Computed values

crystal & symmetry & case & method & phonon ⟨Γ/ω⟩ at 300 K (MLIP, BTE) [%] & coherence fraction κ$_{C}$/κ$_{L}$ at 300 K (MLIP, BTE) [%] & fraction of the scattering of heat-carrying phonons arising from four-phonon (4ph) processes at 300 K in a Boltzmann transport calculation with a machine learning interatomic potential (MLIP) [%] & mean free path above which phonons carry half of the heat at 300 K (Boltzmann transport, machine-learned potential) [nm] \\
\hline
OsPt2Sb2As2Te2 & Pca21 & temperature: 300 & Boltzmann equation in PET-MAD, on a structure that the potential relaxed and DFT didn't & 0.34 & 2.29 & 2.4 & 87.5 \\
HfTe2 & P-3c1 & temperature: 300 & Boltzmann equation in PET-MAD, on a structure that the potential relaxed and DFT didn't & 2.20 & 13.00 & 7.0 & 78.3 \\